Computed values

## otherwise H-saturated Ge(110), reaction F* + H* → HF(g) (recombinative desorption) at two bonded surface atoms (Ge-F and Sn-H), A = 1.36 nm² per surface cell
r²SCAN+rVV10 results
d(F–H) at the TS (bond formed): 1.32 Å
TS bond length of the Sn–H bond that is cleaved: 1.95 Å
TS bond length of the Ge–F bond that is cleaved: 1.98 Å
lower bound on the imaginary frequency of the transition state: 1147 cm-1